[transition-state theory on rev-vdW-DF2//r2SCAN+rVV10] a-TiO2 with an OH site density of 4.1 sites/nm², reaction O-H* + Hf(MeCp)2Me(OMe) → O-Hf(MeCp)2(OMe)* + CH4 (Hf(MeCp)2Me(OMe) = methoxo(methyl)bis(methylcyclopentadienyl)hafnium), 1.46 nm² cell, gas at 10 Pa (remark: this method missed its lab check on sticking probabilities; one patch of a glass that a learned potential made): log10 of the rate constant from the adsorbed state in s⁻¹ at 250 °C = 10.0
[transition-state theory on optB88-vdW//r2SCAN+rVV10] Si(110), with one H on each top Si atom, reaction Si-H* + SiHCl3 → Si-Cl* + SiH2Cl2, 1.25 nm² cell, gas at 10 Pa (remark: r2SCAN+rVV10 missed its lab check on sticking probabilities): log₁₀ of the net reaction rate per surface site (s⁻¹) at 150 °C, side reactions ignored = -17.8, log₁₀ of the net reaction rate per surface site (s⁻¹) at 250 °C, side reactions ignored = -14.4, log₁₀ of the net reaction rate per surface site (s⁻¹) at 350 °C, side reactions ignored = -12.1, log₁₀ of the net reaction rate per surface site (s⁻¹) at 450 °C, side reactions ignored = -10.4
[transition-state theory on optB88-vdW//r2SCAN+rVV10] amorphous Si3N4 with 4.3 NH2 and 4.3 NH per nm², CF3COOH adsorbed, 1.16 nm² cell (remark: not checked against measurements; one patch of a glass that a learned potential made; the slab has a lower form): Arrhenius activation energy of molecular desorption at 250 °C = 0.92 eV, log10 k_des (k_des in s⁻¹) for desorption of the intact molecule at 150 °C = 6.4, log10 k_des (k_des in s⁻¹) for desorption of the intact molecule at 250 °C = 8.6, log10 k_des (k_des in s⁻¹) for desorption of the intact molecule at 350 °C = 10.0, log10 k_des (k_des in s⁻¹) for desorption of the intact molecule at 450 °C = 11.0
[B2GP-PLYP-D3(BJ)//ωB97X-D3(BJ)] the gas-phase ion-pair formation e⁻ + SbMe2(NHMe) → SbMe2⁻ + NHMe⁺ (rearranged) + e⁻ (remark: not checked against measurements): thermodynamic threshold energy at 0 K = 7.64 eV